Computed values

Compound, Symmetry, Method, Remark, Formation energy [eV per atom]
cubic Ca8Ir, "Fm-3m, cubic", DFT (PBEsol), -, -0.12
rhombohedral YRu12B6, "R-3m, rhombohedral", r2SCAN meta-GGA, -, -0.25
orthorhombic C4H6N2S2Ge, "Pmmn, orthorhombic", rVV10, -, -0.08
Zr4Pt4SiGe3, Pm, r2SCAN+SOC, -, -1.10
orthorhombic B4PAsSb2, "Pmm2, orthorhombic", r2SCAN meta-GGA, -, 0.12
tetragonal Hf4CAs, "I41md, tetragonal", r2SCAN meta-GGA, -, -0.61
tetragonal CrNi6Ge, "P4/mmm, tetragonal", DFT (PBEsol), -, -0.17
orthorhombic Fe4Pt3Mn, "Pmmm, orthorhombic", r2SCAN+rVV10, doubtful: it includes the strain energy of another functional's geometry, -0.27